Calculated properties

| Crystal | Symmetry | System | Method | Remark | Specific surface energy [J m⁻²] |
|---|---|---|---|---|---|
| hexagonal Co2Ge | P63/mmc | (11-20) surface | r²SCAN | perhaps lowered by a distortion | 1.41 |
| BaPd₃Sn₂ | P6mm | (101̄0) face | r²SCAN | - | 0.68 |
| WMn₂Ni₉ | P4/mmm | (102) face | r²SCAN | - | 2.71 |
| CaHo2Zn3 | P4/mmm | (111) surface | r²SCAN | - | 1.10 |
| hexagonal perovskite Ba₅Nb₄O₁₅ | - | (011̄3) face | r²SCAN | - | 0.85 |
| Cu₂MgGeTe₄ | I4̄ | (114) face | r²SCAN | may be polar | 0.43 |
| inverse perovskite La₃SnN | - | (210) face | r²SCAN | - | 0.96 |
| Mg₂Si₂AsP₃ | C2 | (210) face | r²SCAN | - | 0.88 |
| La₂In₃Sn₃ | Pmmm | (112) face | r²SCAN | - | 0.60 |
| Pb₃SnO₈ | Immm | (011) face | r²SCAN | - | 1.04 |
| Tb₂Ni₂Zn | Immm | (001) face, treated as non-magnetic | r²SCAN | - | 1.26 |
| Ni₃V₂O₈ | Cmce | (131) face | r²SCAN+U+rVV10 | - | 1.36 |
| Hf₂Ni₂Rh₄B | I4/mmm | (112) face | r²SCAN | - | 2.68 |
| Mn₃Fe | Immm | (100) face | r²SCAN+rVV10 | - | 2.13 |
| Co₂GeAs | P2₁/c | (100) face, treated as non-magnetic | r²SCAN | - | 1.79 |
| Mg₃Ir₂In₂ | R3̄m | (112̄0) face | r²SCAN | - | 1.19 |
| Y₅MgIn₃ | P6₃/mcm | (101̄0) face | r²SCAN | - | 1.04 |
| Nb₃C | Pmmn | (120) face | r²SCAN | - | 2.72 |
| ScFe3Si2 | Pmmn | (201) surface | r²SCAN | - | 2.21 |
| YAuIn₂ | Cmcm | (010) face | r²SCAN | - | 0.74 |
| Cd₆PdO₈ | Fm3̄m | (311) face | r²SCAN | - | 1.41 |
| Pb₂CdTeO₆ | C2/c | (001) face | r²SCAN | - | 0.76 |
| Hf₄GaSi | P4/mcc | (211) face | r²SCAN | - | 2.10 |
| InAsTe3 | P21/c | (101) surface | r²SCAN | perhaps lowered by a distortion | 0.10 |
| SrBiBS4 | C2/m | (101) surface | r²SCAN+rVV10 | - | 0.36 |
| Fe₂MnAl | I4/mmm | (001) face | r²SCAN | - | 2.26 |
| PtPb₂ | Fm3̄m | (110) face | r²SCAN | - | 0.51 |
| CsBeF3 | Pnma | (001) surface | r²SCAN+rVV10 | - | 0.22 |
| MgAg5Al2 | I4/mmm | (321) surface | r²SCAN | - | 1.03 |
| PbPo | Fm3̄m | (111) face | r²SCAN+rVV10 | - | 0.44 |
| Cs₃MoF₆ | Fm3̄m | (111) face | r²SCAN+U | - | 0.25 |
| In₂SiO₅ | C2/c | (111̄) face | r²SCAN | - | 1.10 |